crystal & method & result \\
\hline
P hopping along Ge(for Si²⁺)-O-Si⁴⁺ at a Si(110)/SiO2 interface, model A (across 32: Si-O-Si 157°) at +4.4% strain & PET-MAD (a learned potential) & reaction energy of the hop 0.542 eV; migration barrier height ΔEm 0.816 eV \\
O2 on Au(111), with oxygen at 3/8 ML, away from the pair & PET-MAD (a learned potential) & O₂ dissociation barrier height 1.3 eV; E_ads(O₂, dissociative) 0.688 eV \\
C migration along the Si⁰-Si³⁺-O path at the Si(110)/SiO₂ interface (model H, entry 38, Si-Si bond length 2.33 Å, Si-O-Si angle 137°) & HSE06 & formation energy referenced to the atom in crystalline Si 0.363 eV; reaction energy of the hop 3.95 eV; migration barrier height ΔEm 4.26 eV \\
Si-site Sn at the junction of amorphous Ti₀.₅₀Si₀.₅₀ with Si (sample no. 23, layer 2, site no. 3, local environment: 2 Ti, 3 Si) & PET-MAD (a learned potential, unrelaxed) & impurity segregation energy from the bulk -0.0873 eV \\
interstitial B in the amorphous film of an a-Ti₀.₅₀Si₀.₅₀/Si contact (site 2, 1 Ti and 3 Si neighbors, sample 1) & a tunnelling model on r2SCAN (VASP, relaxed) & log₁₀(ρc in Ω·cm²) -8.60 \\
Si(001)/SiO₂ interface model A, Si migration path CH₂-Si(4+)-O (one O replaced by CH₂, around #19, Si-O-Si 144 and 155 deg) & r2SCAN (VASP, relaxed, arrangements: 3) & formation energy referenced to the atom in crystalline Si 3.34 eV; reaction energy of the hop 0.724 eV \\
a Σ17(334) grain boundary in Mo with S in hole 1 and S in hole 3 & PET-MAD (a learned potential) & E_seg per defect -2.04 eV; grain-boundary energy γGB -0.452 J/m²; excess volume ΔV/A 0.918 Å \\
a-Ti₀.₅₀(Si,Ge)0.50/Si₀.₅Ge₀.₅ junction with Si replaced by Se at site 1 of the amorphous layer (neighbors: 4 Ti + 3 Si, sample 4) & r2SCAN (VASP, relaxed, force limit: 0.015) & impurity segregation energy from the bulk -2.14 eV; electron SBH shift 0.0789 eV; ΔV on dopant incorporation 7.32 Å3 \\
B hopping along CH2(for O)-Si⁴⁺-CH2(for O) at a Si(110)/SiO2 interface, model A (around 42: Si-O-Si 164° and 121°) at -1.2% strain & PET-MAD (a learned potential) & reaction energy of the hop 1.57 eV; migration barrier height ΔEm 1.91 eV \\
Σ13(510) GB of Mo (V_Mo at the tightly packed site) & r²SCAN & E_seg per defect -2.94 eV; grain-boundary energy γGB 2.01 J/m²; excess volume ΔV/A 0.218 Å; specific grain boundary resistance 0.5854 fΩ m² \\
Σ5(210) grain boundary in Rh with S at interstitial site 1 and C at interstitial site 2 & PET-MAD (a learned potential) & E_seg per defect -1.12 eV; grain-boundary energy γGB -0.844 J/m²; excess volume ΔV/A 1.76 Å \\
Ru(11-23) GB with S_i at site 2 and S_Ru at the small-volume site & PET-MAD (a learned potential) & E_seg per defect -0.947 eV; grain-boundary energy γGB 0.526 J/m²; excess volume ΔV/A 1.05 Å \\
O/Rh(111) adsorption system & HSE06 (VASP, k points: 12) & Ead of O at 1/4 ML coverage -1.57 eV; O adsorption energy (θ = 1/4 → 1/2 ML) -1.18 eV; change in work function at a coverage of 1/4 monolayer 0.85 eV \\
second variant of the (10-14) grain boundary in ruthenium with carbon both occupying interstice 2 and substituting for the loosely packed host atom & r2SCAN (our DFT code, on a learned potential's structure) & specific grain boundary resistance 0.782 fΩ m² \\
Si hopping along C(for Si⁰)-C(for Si¹⁺)-O at a Si(110)/SiO2 interface, model A (entry 46: Si-Si 2.36 Å, Si-O-Si 146°) at -2.0% strain & PET-MAD (a learned potential) & reaction energy of the hop -0.351 eV; migration barrier height ΔEm 0.926 eV \\
oxygen on a monolayer of Ti on Zr(0001) at +0.8% strain & PET-MAD (a learned potential) & Ead of O at 1/4 ML coverage -7.39 eV; O adsorption energy (θ = 1/4 → 1/2 ML) -7.16 eV; adsorption energy E_ads of the O added between 1/2 and 1 ML -6.29 eV; wavenumber of the perpendicular mode of adsorbed O at 1/4 ML 464 cm⁻¹ \\